| formula | space group | system | method | remark | result |
|---|---|---|---|---|---|
| monoclinic Mg2NbN3 | #15 | Al-for-Mg substitution | r2SCAN with HSE06 band edges | further charges may be stable | donor level (+/0) above Ev 2.29 eV; donor level (+/0) below Ec 0.02 eV |
| tetragonal YbOs2Si2 | #139 | (001)-oriented surface, outermost layer a half layer of Yb, subsurface Si | r2SCAN | - | surface energy per unit area 1.54 J m-2 |
| tetragonal YZnSn2 | #129 | dilute solid solution of silicon | r2SCAN | it replaces Sn; with a chemical potential of 0.0 eV for the replaced atom | solution energy E_sol (elemental solute reference) 0.16 eV |
| low quartz (silica) | - | complex formed by a Mg-for-Si substitution and a Li interstitial defect | HSE06 | - | complex binding energy for Fermi energy at mid-gap (energy released on pairing) 2.75 eV |